HSE06 ΔSCF on r2SCAN geometries gives a Zn atom (neighbours O at 1.89, 1.95, 1.95 and 2.27 Å; nearest metal Ga at 2.85 Å) in a-InGaZnO₄ (low density, 5.24 g/cc) (sample 7, generated by quenching, no defect introduced) (remark: not checked against measurements; a learned potential made the glass) a Zn 2p core-level binding energy shift relative to the Zn average in the defect-free film of 0.65 eV. PBEsol ΔSCF on r2SCAN+rVV10 geometries predicts that an N atom (bonded to 3 Al of the surface) of adsorbed atomic N on uncovered (111) face of aluminum (coverage 0.91 × 10¹⁴ cm⁻²) (remark: its lab check passed, but had no case like this) has an E_B(N 1s) (E_F = 0, calibrated to one experimental line) of 395.83 eV. ωB97X-D3(BJ) predicts that the transition state of the gas-phase reaction Ru(EtCp)2 + Si(OH)(NH2)3 → Ru(OSi(NH2)3)(EtCp) + EtCpH (singlet path; second reactant: a molecular model of a silanol on nitride; surface modeled: silicon nitride; EtCpH: 1-ethylcyclopentadiene) (remark: another of the model's groups binds in the highest saddle, which may lie too low) has a magnitude of ν_imag of 1376 1/cm, an additional inter-reactant Ru–N bond distance of 2.18 Å, a MBO of the extra Ru–N bond between the two reactants of 0.42 and a net charge of the first reactant fragment from Hirshfeld population analysis of -0.01 e. CCSD(T)//ωB97X-D3(BJ) predicts that the gas-phase dissociation n-C6H14 → CH3CH2CH2CH2CH2 + CH3 (parent molecule: hexane) (remark: not checked against measurements) has a D_0 of 3.78 eV. ωB97M-V/SMD//B3LYP-D4 gives the Si–Br bond-breaking reaction in water between HF and the SiH(SiH₃)₂–Br cluster model of halogen-etched Si (1 M etchant, +3 explicit H2O, direct reaction, no adduct formed) (remark: this method missed its lab check; in ωB97M-V/SMD it lies below a neighboring minimum, so is no barrier from that side) a Gibbs free energy of the transition state (Si–F formation, Si–Br cleavage, 2 H transfers) relative to the separated reactants at 25 °C of 27.0 kJ/mol. rev-vdW-DF2 predicts that an adsorbed layer of N(CH₃)₂ on Si-terminated C54-TiSi₂(111) (slab cell with a surface area of 1.36 nm²) has a Φ at 0.7 adsorbates per nm² of 4.23 eV, a mean Bader charge per adsorbate at 0.7 per nm² of -0.75 e, a Φ at 2.2 adsorbates per nm² of 3.50 eV, a mean Bader charge per adsorbate at 2.2 per nm² of -0.77 e, a Φ at 2.9 adsorbates per nm² of 3.40 eV and a mean Bader charge per adsorbate at 2.9 per nm² of -0.77 e. optB88-vdW//r2SCAN+rVV10 predicts that RuO4 adsorbed on a full inhibitor layer of 1,3-dimethylimidazol-2-ylidene (bound by IMe → C5H7N2* + ½ H2; 3.4 per nm²), less one molecule per cell, on clean (100) surface of TiN (in-plane cell area 1.78 nm²) (remark: not checked against measurements; its electronic state is in doubt) has a non-dissociative adsorption energy (negative if bound) of -6.66 eV. PBEsol on rescaled r2SCAN geometries predicts that a freestanding 0.8-nm-thick (0001)-oriented thin film of molybdenum phosphide (MoP) [P-6m2, hexagonal] (ordered array of 5.5 hydrogen adatoms per nm² on the upper face of 5 atomic layers ending in molybdenum on both sides) (remark: functionals differ widely on its moments) has a max. site magnetic moment of 0.00 Bohr magnetons.